At the PET-OMat-S (machine-learned potential) level, KCu4As3 (space group P4/mmm) shows a stiffness matrix element C44 of 18.94 GPa, a Voigt-Reuss-Hill Poisson ratio ν_VRH of 0.317, a longitudinal wave velocity of the polycrystalline aggregate of 3.390 km/s, a polycrystalline transverse sound velocity of 1.755 km/s and a Debye temperature Θ_D from the average sound velocity of 217.9 K. According to SevenNet-0 (machine-learned potential), FeCoAs (space group P-62m) has a stiffness matrix element C44 of 28.40 GPa, a Voigt-Reuss-Hill Poisson ratio ν_VRH of 0.362, a longitudinal wave velocity of the polycrystalline aggregate of 4.011 km/s, a polycrystalline transverse sound velocity of 1.866 km/s and a Debye temperature Θ_D from the average sound velocity of 269.8 K. At the PET-OMat-S (machine-learned potential) level, Gd3Co2Zn (space group P4/mmm) shows a stiffness matrix element C44 of 27.56 GPa, a Voigt-Reuss-Hill Poisson ratio ν_VRH of 0.281, a longitudinal wave velocity of the polycrystalline aggregate of 3.357 km/s, a polycrystalline transverse sound velocity of 1.851 km/s and a Debye temperature Θ_D from the average sound velocity of 222.9 K. At the PET-MAD-S 1.6+D3(BJ) (machine-learned potential) level, TeAsI (space group P3m1) shows a stiffness matrix element C44 of 10.93 GPa and a Voigt-Reuss-Hill Poisson ratio ν_VRH of 0.240.